Simulation summary

## initially bare Si(100), with buckled dimers (p(2×2)), then modified (added HBr: 5.1 per nm²), recoil ejection of H from the surface, kick along the outward normal to the H atom, which has 1 H-Si bond to the surface and lies 1.07 Å below the highest atom, 1.18 nm² cell at 0 K
DFT (r2SCAN) results
remark: Bader's method divides the host's own bonds unreliably
mean Bader charge of the Si bonded to it (before the kick): 1.37 e